{"formula": "LaY2LuO6", "sg": "P3m1", "case": "-1.5% biaxial strain in the (0001) plane", "xc": "DFT (PBEsol)", "remark": "without LO-TO splitting", "highest zone-center phonon frequency [cm⁻¹]": 542}
{"formula": "PtMo", "sg": "P4/nmm", "xc": "rSCAN", "volume [Å³ per atom]": 15}